monoclinic K2SnBr6 was studied in r²SCAN+rVV10, where its calculated VBM–CBM gap equals 2.13 eV.
Ti4N5 [I4/m] was studied in PBEsol, where its average volume per atom equals 10.0 Å^3/atom.
Pt2Ge [I4/mmm] was studied in r²SCAN+rVV10, where its ρ equals 15.59 g/cc, its decomposition energy ΔE_d (compound minus competing phases) equals -23 meV per atom, its atomisation energy per atom equals 5.85 eV/atom and its total density of states (TDOS) at E_F equals 0.25 per eV per atom.
SbSeI [Pnma] was studied in evGW0 from r²SCAN, where its minimum direct band gap (evGW0) equals 2.32 eV.
Within r2SCAN, SrCa2SnS4 [R-3m] is found to have a total magnetic moment per atom of 0.00 μB per atom.
LiRh2AgBi2 [P-3m1] was studied in PBE, where its average volume per atom equals 18.9 Å^3/atom.
Within r2SCAN, LaPaN2Se [Amm2] is found to have an average volume per atom of 20.6 Å^3/atom.
Within r²SCAN+rVV10, defect chalcopyrite HgGa2Te4 [I-4] is found to have a lowest Γ-point optical vibrational wavenumber of 42 cm^-1, an ω_max(Γ) with LO–TO splitting of 225 cm^-1 and a reciprocal effective permittivity for polarons (1/ε∞ − 1/ε0) of 0.0274.
Within r2SCAN, AgZnGaS3 [Cm] is found to have a calculated Kane energy E_P of the lowest direct interband transition of 1.28 eV and a calculated blueshift of the optical absorption onset from the electronic band gap of 0.51 eV.
Within r2SCAN, SrCdSe2 [P3m1] is found to have a heat of formation of -1.45 eV/atom.
Pt3P2S8 [P-3m1] was studied in r²SCAN+D4, where its total magnetic moment per atom equals 0.00 μB per atom.
Within PBEsol, LiH2PO4 [Fdd2] is found to have a heat of formation of -1.86 eV/atom. In the lab, LiH2PO4 (Pna21) shows a formation enthalpy of -1586.6 kJ/mol (298 K).
Within HSE06, Sr2GaSbO6 [I4/m] is found to have a total magnetic moment per atom of 0.00 μB per atom.
Within HSE06, ordered InSe0.5S0.5 [C2] is found to have a calculated VBM–CBM gap of 0.85 eV.
LaNi2Be3Al6 [P6/mmm] was studied in PBE, where its heat of formation equals -0.36 eV/atom.
Ag2ZnGeSe4 [I-4] was studied in r²SCAN+rVV10, where its total magnetic moment per atom equals 0.00 μB per atom.